DFT results

vdW-DF3-opt1 gives Ca3InN (Pm-3m) a density of electronic states g(E) within roughly 0.2 eV on either side of the Fermi level of 0.705 states/eV per atom.